Computed values

DD-r²SCAN run on CdTe, tellurium divacancy (V_{Te}–V_{Te}), most stable configuration of each charge state (remark: not checked against measurements) finished: lowest principal value of the elastic dipole (positive if it expands the crystal) (charge 0) = -12.9 eV, middle principal value of the elastic dipole (positive if it expands the crystal) (charge 0) = -9.2 eV, highest principal value of the elastic dipole (positive if it expands the crystal) (charge 0) = -6.7 eV